{"formula": "ordered Sc0.125Ga0.875N", "sg": "Cm, no. 8", "xc": "r²SCAN+rVV10", "rigidity modulus [GPa]": 94, "elastic modulus [GPa]": 242}
{"formula": "La2Pd4Ga3", "sg": "Cmce", "case": "(150) surface", "xc": "r²SCAN", "γ_surf [J/m²]": 1.1}
{"formula": "GdTaO4", "sg": "P2/c", "xc": "HSE", "calculated electronic band gap [eV]": 5.7}
{"formula": "TiNb2C2", "sg": "Fddd, no. 70", "xc": "r²SCAN", "ρ_calc [g/cm^3]": 6.69, "formation energy ΔEcp relative to the most competing phases [meV/atom]": 12, "atomization energy per atom [eV per atom]": 7.29, "electronic DOS g(EF) [per eV per atom]": 0.44}
{"formula": "CdGa4As4S", "sg": "R3m, no. 160", "xc": "optB86b-vdW", "cell volume per atom [A^3/atom]": 24}
{"formula": "CuGaSeS", "sg": "I2_12_12_1, no. 24", "xc": "r²SCANh", "magnetization M [μB per atom]": 0.0}
{"formula": "Ag2HgGeSe4(110) slab", "sg": "I-4, no. 82", "xc": "r²SCAN", "remark": "on (110), next to Hg and Se", "r2SCAN E_act for surface dissociation of H2 (gas-phase initial state) [eV]": 0.823, "r2SCAN H2* dissociation barrier [eV]": 0.88, "r2SCAN transition-state energy for H2 dissociation [eV]": 0.82, "r2SCAN energy of H2 fragments coadsorbed on neighboring sites [eV]": 0.23}
{"formula": "Sc3Ga2Ge3(100) slab", "sg": "I4cm, no. 108", "xc": "r²SCAN", "vacuum work function [eV]": 4.1}
{"formula": "ZrTi2N", "sg": "P63/mmc", "xc": "r²SCAN", "cell volume per atom [A^3/atom]": 15}
{"formula": "CuZn15Hf16O48", "sg": "P1, no. 1", "xc": "r²SCAN", "calculated electronic band gap [eV]": 1.1}
{"formula": "silver tungstate (Ag2WO4)", "sg": "P-1, no. 2", "xc": "derived from HSE06, and from the study of self-trapping (r²SCAN, with the carrier's self-interaction removed), with any spin-orbit correction", "calculated energy gap, corrected for any spin-orbit coupling, minus the depth of the self-trapped hole (STH) state measured from the VBM [eV]": 2.36}
{"formula": "Y8MgSc18N27", "sg": "P-3m1, no. 164", "xc": "r²SCANh", "magnetization M [μB per atom]": 0.0}
{"formula": "Ba8PbZn15O24", "sg": "Fmm2, no. 42", "xc": "r²SCANh", "calculated band gap including spin-orbit coupling [eV]": 2.40, "ρ_calc [g/cm^3]": 6.79, "formation energy ΔEcp relative to the most competing phases [meV/atom]": 66}
{"formula": "Hf2Al4C5", "sg": "R-3m, no. 166", "case": "Ni_i", "xc": "r²SCAN", "binding energy of a single interstitial Ni atom [eV]": -1.29, "relaxation volume of one Ni interstitial [Å³]": 4.6, "change in total magnetic moment of the cell on adding one Ni atom [μ_B]": 1.7}
{"formula": "Pt5ZnAl2", "sg": "Cmmm", "xc": "r²SCAN", "cell volume per atom [A^3/atom]": 14}
{"formula": "Ir2VTe2", "sg": "Pbam", "xc": "r²SCAN+rVV10", "cell volume per atom [A^3/atom]": 20}
{"formula": "SrCa(CO3)2", "sg": "Pmc2_1, no. 26", "xc": "r²SCAN", "ρ_calc [g/cm^3]": 3.34, "formation energy ΔEcp relative to the most competing phases [meV/atom]": 3, "atomization energy per atom [eV per atom]": 6.06}
{"formula": "Sc2SnC MAX phase(10-10) slab", "xc": "RPBE", "DFT-RPBE adsorption energy E_ads of N [eV]": -0.71}
{"formula": "rhodium (Rh)", "xc": "r²SCAN+rVV10", "rigidity modulus [GPa]": 170, "elastic modulus [GPa]": 428, "lab value": "shear modulus 153 GPa, Young's modulus 379 GPa (fcc, 293 K)"}
{"formula": "Ir3InGa2", "sg": "P-3m1", "xc": "r²SCAN", "ρ_calc [g/cm^3]": 15.38, "formation energy ΔEcp relative to the most competing phases [meV/atom]": 101, "atomization energy per atom [eV per atom]": 5.18, "electronic DOS g(EF) [per eV per atom]": 0.42}
{"formula": "Zr4AlN2", "sg": "P6_3/mmc, no. 194", "xc": "r²SCAN", "remark": "the magnetic order is undecided", "magnetization M [μB per atom]": 0.1}
{"formula": "AgPd2Se3", "sg": "P-3m1, no. 164", "xc": "the study of doping limits (r²SCAN+rVV10, against HSE06's band edges)", "n-type Fermi-level pinning position below the conduction band edge [eV]": -0.71, "p-type doping limit relative to the valence band maximum [eV]": 0.27, "larger of the doping-limit offsets EC − E_lim(n) and E_lim(p) − EV [eV]": 0.27}
{"formula": "rhodarsenide (Rh2As)", "xc": "r²SCAN", "cell volume per atom [A^3/atom]": 14}
{"formula": "La3ZrSb5", "sg": "P6_3/mcm, no. 193", "xc": "r²SCAN+rVV10", "lowest formation energy of an AB + BA antisite defect pair [eV]": 2.67}